* permingeatite (Cu₃SbSe₄): LDA electronic DOS in a window of about ±0.4 eV centered on the Fermi energy 0.404 states/eV per atom
* CdO (Fm-3m): HSE06 (remark: doubtful: the average over energy may be far from the value at the Fermi level itself, and can even change the other way) electronic DOS in a window of about ±0.4 eV centered on the Fermi energy 0.017 states/eV per atom
* Ti2RuNiGe2 (Pmn21): HSE03 electronic DOS in a window of about ±0.4 eV centered on the Fermi energy 0.532 states/eV per atom
* Sn3Si4C3 (P1): SCAN+rVV10 electronic DOS in a window of about ±0.4 eV centered on the Fermi energy 0.187 states/eV per atom
* PtAg3 (Pm-3m), Ga substituting for Ag, 1 in 24: TM electronic DOS in a window of about ±0.4 eV centered on the Fermi energy 0.268 states/eV per atom
* Y₆Al₂N (Fm3̄m), neutral vacant N site (Va_N), 36-atom supercell: MS-PBEl electronic DOS in a window of about ±0.4 eV centered on the Fermi energy 0.835 states/eV per atom
* La₂Pt₅Zn₅ (Pmmm): r2SCAN electronic DOS in a window of about ±0.4 eV centered on the Fermi energy 0.437 states/eV per atom
* Ru₂CoAl₃ (I4/mmm), Fe-on-Co substitution (Fe_Co), 25% Fe substitution: HSE06 (remark: doubtful) electronic DOS in a window of about ±0.4 eV centered on the Fermi energy 0.260 states/eV per atom
* Pd₇Au₃Zn₂ (Fmmm), Al-on-Zn substitution (Al_Zn), substituted fraction x = 1/6: r2SCAN electronic DOS in a window of about ±0.4 eV centered on the Fermi energy 0.624 states/eV per atom
* ZrRuSi (P2₁/m): r2SCAN electronic DOS in a window of about ±0.4 eV centered on the Fermi energy 0.485 states/eV per atom
* La₅Sn₃I (P6₃/mcm), Se-on-I substitution (Se_I), substituted fraction x = 1/4: r2SCAN electronic DOS in a window of about ±0.4 eV centered on the Fermi energy 0.763 states/eV per atom
* Ti₃HfCN₃ (Amm2), Zr-on-Ti substitution (Zr_Ti) (next to 1 C and 5 N), 16.7% Zr substitution: r2SCAN electronic DOS in a window of about ±0.4 eV centered on the Fermi energy 0.341 states/eV per atom
* Cu₆Zn (R3̄), Cd-on-Zn substitution (Cd_Zn), substituted fraction x = 1/4: PBEsol electronic DOS in a window of about ±0.4 eV centered on the Fermi energy 0.303 states/eV per atom
* Y8C3NSe4 (R-3m), Zr substituting for Y (next to 2 C and 1 N), 12.5% Zr: r2SCAN electronic DOS in a window of about ±0.4 eV centered on the Fermi energy 0.252 states/eV per atom
* Ti₂NbRu₆Al₃ (C2/m), neutral vacant Ru site (Va_Ru) (next to 4 Al, 2 Nb and 2 Ti), 24-atom supercell: PBEsol electronic DOS in a window of about ±0.4 eV centered on the Fermi energy 0.668 states/eV per atom
* BaSr3Zn2 (P4mm), La substituting for Sr (13-fold site), 1 in 12: r2SCAN electronic DOS in a window of about ±0.4 eV centered on the Fermi energy 0.858 states/eV per atom